formula  system  method  remark  activation energy from the adsorbed state [eV]  transition-state energy relative to the separated reactants [eV]  reverse activation energy relative to the adsorbed products [eV]  effective activation energy E<sub>a</sub>,eff (largest rise from any state to any subsequent state, desorption included) [eV]
NH<sub>2</sub>-terminated α-cristobalite SiO<sub>2</sub>(101) at 4.9 NH<sub>2</sub> nm⁻²  etch step (*O)3Si(NH2) + HF(g) + HF(g) → (*O)3SiF + HF(g) + NH3(g) (HF replacing NH2, with a second HF as the proton's relay), in-plane cell area of 1.63 nm²  HSE06-D3(BJ)//r2SCAN+rVV10 with a ωB97M-V cluster correction  r2SCAN+rVV10 missed its lab check on barriers; the surface is metastable, as it has a lower form  0.57  -0.76  0.67  0.79